Calculated properties

Task: estimate the RPBE//r2SCAN+rVV10 result for the reaction GaCl3(g) + H* → GaCl2* + HCl(g) (exchange with a surface group; the two bonds swap partners) at a surface Ge atom next to Si on H-covered Si(001)-2×1 (2.36 nm² cell) (remark: not checked against measurements).
Answer: pre-reaction adsorption energy, negative when bound 0.08 eV, E(separated products) − E(separated reactants) 0.26 eV, reaction energy from separated reactants to adsorbed products, before desorption 0.44 eV and energy of desorption of the gaseous product -0.17 eV

Q: What does HISS give for an Ir substitutional on Si (Ir(Si)) in α-quartz SiO2 (net spin 3 μB at charge 0 and 2 μB at charge -1, in a metastable form at charge -1) (remark: such values missed their lab check)?
A: The relaxation energy in charge state 0, from the equilibrium geometry of charge state -1 is 1.09 eV, the Huang–Rhys factor S for relaxation in charge state 0 from the geometry of charge state -1 is 36, the effective vibrational energy ħΩ of the charge 0 state along the 0/-1 configuration coordinate is 23 meV, the relaxation energy in charge state -1, from the equilibrium geometry of charge state 0 is 1.06 eV, the Huang–Rhys factor S for relaxation in charge state -1 from the geometry of charge state 0 is 33 and the effective vibrational energy ħΩ of the charge -1 state along the 0/-1 configuration coordinate is 24 meV.

Task: estimate the r2SCAN+rVV10 result for a 6-atom Al cluster on Cu(100) (lowest form found, unreacted with the surface) (remark: this method missed its lab check; a larger cell may hold a lower, longer shape).
Answer: E_b/n relative to isolated adatoms (positive = attractive) 0.27 eV, E_(N−1) + E_1 − E_N (adsorbed clusters and isolated adatom) 0.56 eV, excess energy per atom relative to the bulk metal -0.32 eV, cohesive energy per atom of the adsorbed cluster, including its bonding to the surface, vs. free atoms (positive = bound) 4.06 eV, energy cost of dividing into two surface-bound clusters with 4 and 2 atoms 0.59 eV and energy cost of dividing into two surface-bound clusters with 3 and 3 atoms 0.84 eV

Task: estimate the transition-state theory on rev-vdW-DF2//r2SCAN+rVV10 (no better than guessing on published processes) result for the initial uptake of MoF6 with no inhibitor on Pt(111) (bare) against a-Si3N4 terminated by NH2 at 4.3 per nm² and NH at 4.3 per nm² (precursor at 10 Pa) (remark: this method missed its lab check on sticking probabilities; first steps on ideal surfaces, not a film's selectivity; one patch of a glass that a learned potential made; the limits are for a further step that takes 1 s or no time; the slab has a lower form; this approach missed its lab check on selectivity; uptake on Pt(111) may be too high).
Answer: lower limit of log10 of the uptake-rate ratio Pt(111)/Si3N4 at 250 °C -18.2, lower limit of log10 of the uptake-rate ratio Pt(111)/Si3N4 at 400 °C -16.2, lower limit of log10 of the uptake-rate ratio Pt(111)/Si3N4 at 550 °C -14.9, log10(uptake rate on Pt(111) / uptake rate on Si3N4) at 250 °C, upper limit -7.4, log10(uptake rate on Pt(111) / uptake rate on Si3N4) at 400 °C, upper limit -5.0 and log10(uptake rate on Pt(111) / uptake rate on Si3N4) at 550 °C, upper limit -3.5

Task: estimate the RPBE//rev-vdW-DF2 result for the Al(CH3CH(CH2)CH3)2Cl surface species on the (Al,Ni)-terminated NiAl(110) facet (remark: the same calculation in rev-vdW-DF2 missed its lab check).
Answer: ΔE_ads (negative for stable adsorption) 0.09 eV and formation energy referenced to solid Al and gas-phase CH4, HCl and H2 5.34 eV

Q: What does rev-vdW-DF2 give for the reaction Mo(NH)F3* → MoF3* + NH* on Mo/N-terminated β-Mo2N(001) (remark: this method puts whole depositions too far uphill)?
A: The surface reaction energy ΔE, each adsorbate in its own cell is 0.56 eV.

Q: What does binary-encounter-Bethe (BEB) theory on Hartree-Fock orbitals with an ωB97M-V threshold give for gaseous W(NH2)2 (name: diamidotungsten) (remark: not checked against measurements; Hartree-Fock's electronic state may differ from DFT's; a ground state's spin is unsure)?
A: The total electron-impact ionization cross section at 8 eV is 0.0835 Å², the total electron-impact ionization cross section at 10 eV is 0.532 Å², the total electron-impact ionization cross section at 12 eV is 1.45 Å², the total electron-impact ionization cross section at 15 eV is 2.96 Å², the total electron-impact ionization cross section at 20 eV is 5.34 Å² and the total electron-impact ionization cross section at 30 eV is 8.39 Å².

Task: estimate the RPBE//r2SCAN+rVV10 result for the reaction Mg(C2H5)* + Cl* + C2H6(g) → Mg(C2H5)2* + HCl(g) at a top Mg atom (originally bonded to 5 Cl) on MgCl2 surface with (10-14) orientation (1.56 nm² cell) (remark: not checked against measurements).
Answer: energy change on ligand uptake 3.06 eV

Task: estimate the DFT-r2SCAN result for wurtzite ZnO with 4.17% Na and 4.17% Ga on the cation sublattice (stress-free, one quasi-random Zn44Na2Ga2O48 cell) (remark: not checked against measurements).
Answer: longitudinal acoustic velocity along c (open circuit) 6.39 km s⁻¹

Q: What does RPBE//rev-vdW-DF2 give for the surface reaction cyclo[CH(CH2CH3)CH2CH2CH2CH2](ads) → cyclo[C(CH2CH3)CH2CH2CH2CH2](ads) + H(ads) on Mo(110)?
A: The E_TS relative to the gas-phase reactant is 1.61 eV.

Q: What does optB88-vdW//rev-vdW-DF2 give for splitting of chemisorbed CH3CH2CH2C into adsorbed CH3CH2CHC and a hydrogen adatom on Si-terminated NbSi2(10-12) (remark: not checked against measurements)?
A: The surface reaction energy ΔE, each adsorbate in its own cell is -0.01 eV.

Task: estimate the ωB97X-D3(BJ) result for gaseous Ga(SiMe3)Cl2⁻ (doublet, anion of: dichloro(trimethylsilyl)gallium).
Answer: ZPVE 3.087 eV

Task: estimate the one-shot HSE06 on r2SCAN+rVV10 orbitals and geometries result for a freestanding (011)-oriented ZrO2 thin film 12 cation layers thick, cut from the ferroelectric orthorhombic Pca2_1 phase (polar axis c, with 1 × (F⁻ added on the positive face and O replaced by F on the negative face) per 38 Å² cell) (remark: this method missed its lab check; the k-mesh can miss a band edge).
Answer: IP (bulk VBM, P⁺ surface) 9.29 eV and ionization energy (IE) from the bulk VBM at the face with negative polarization charge 7.21 eV

Q: What does DFT-r2SCAN give for an O atom (bonded to 1 In, 1 Ga and 1 Zn; 3.87 Å from the defect) at interstitial H (charge +1; as a hydroxyl; nearest metals Ga at 2.5 Å, Zn at 2.6 Å, Zn at 2.7 Å, In at 2.7 Å and Zn at 3.1 Å) in amorphous InGaZnO4 (remark: such values missed their lab check; a learned potential made the glass)?
A: The C_Q(¹⁷O) is 4.85 MHz and the electric-field-gradient (EFG) asymmetry η is 0.85.

Q: What does HISS give for regular bond between two silicon atoms near the Si(001)/Si4O5N2 interface (0.1 Å into the amorphous Si4O5N2 from interface 2, total charge 0, reaction: among the atoms of Si-Si + H2O, a step that breaks Si-Si and O-H and forms Si-H, Si-O and Si-H) (remark: one path at one site in one model; a more direct path may be much lower; not checked against measurements)?
A: The energy at the top of the minimum-energy path relative to the unreacted neutral site and isolated H2O is 2.68 eV.

Q: What does LAK on r2SCAN geometries give for an O atom (bonded to 1 In and 2 Ga; 2.60 Å from the defect) at an O vacancy holding one H (charge -1; as H on metal; the missing O was bonded to 1 In and 2 Ga; nearest metals In at 1.6 Å, Ga at 1.7 Å, Ga at 2.0 Å, Zn at 3.4 Å and In at 3.8 Å) in amorphous InGaZnO_x (In/Ga/Zn molar ratio 1/2/1) (remark: such values missed their lab check; a learned potential made the glass; metals trap two of the electrons, and in HSE06 such forms are almost never as stable as charge +1)?
A: The C_Q(¹⁷O) is 4.33 MHz.